Computed values

compound	symmetry	case	theory	remark	result
AlGa4BN2As4	Cm, no. 8	-	TM	doubtful: it includes the strain energy of another functional's geometry	energy of mixing from Ga2AlNAs2 and Ga2BNAs2 in the P3m1 structure 18.27 meV/atom
ordered SrS0.2Se0.8	I4/mmm, no. 139	-	rVV10	-	hole mass (harmonic mean over directions) 0.433 m_e
GaNi2Ti3	P4/mmm, no. 123	-	HSE06	-	bulk modulus 146 GPa
Pb5SnSi2	Amm2, no. 38	-	HSE06	-	density of states within about 0.2 eV of the Fermi level 0.140 states/eV per atom
LaCoNiP2	I-4m2	-1% biaxial strain in the (001) plane	PBEsol+DMFT	-	largest lasting moment of a d shell in the paramagnet 0.427 μB; largest instantaneous moment of a d shell 1.436 μB; mass enhancement of the quasiparticles 1.432
WAl2O6	P-31m, no. 162	-3.6% (0001) biaxial strain, out-of-plane dimension fixed	DD-r²SCANH	-	computed smallest direct gap 5.301 eV
Hg3SrF8	Pm-3m, no. 221	-	r²SCAN	-	formation energy -2.3 eV per atom
ZnAu2GeTe4	I-4, no. 82	-	HSE06	-	volume 30 Å³ per atom
Ni4Mg3In5	P-43m	-	LDA	-	density of states within about 0.4 eV of the Fermi level 0.504 states/eV per atom
ScSi (scandium monosilicide)	Pnma, no. 62	-	r²SCAN-L	-	formation energy -0.8 eV per atom
Rh3La2Ge	R-3m, no. 166	-	PET-OMat-S (machine-learned potential)	-	shear modulus (Hill average) 30.80 GPa; Young's modulus (Hill average) 84.74 GPa; elastic constant C11 170.9 GPa; elastic constant C12 59.21 GPa; elastic constant C13 94.34 GPa; elastic constant C33 200.4 GPa
TlKRb2I4	P2/m, no. 10	-1.2% uniaxial strain parallel to [100]	PBEsol	-	lowest optical phonon at the zone centre (negative if imaginary) 21.41 cm⁻¹; mean electronic relative permittivity 3.474; long-wavelength refractive index (mean over directions) 1.864
CuAgAu	I4mm, no. 107	-	SOGGA11	-	formation energy 0.0 eV per atom
SnAl2Se	I-42d, no. 122	+3% (110) biaxial strain, out-of-plane dimension fixed	PBEsol	-	energy relative to the unstrained cell 17.01 meV/atom; mean in-plane stress, positive in tension 3.189 GPa
CN	Pnnm	+2.4% biaxial strain in the (010) plane	RS-DDH	doubtful: the k-points may have missed a band edge, or a crossing of bands	computed band gap 5.4 eV
SnAl3Ru4	Pmmm, no. 47	-	PET-OMat-S (machine-learned potential)	-	formation energy -0.5 eV per atom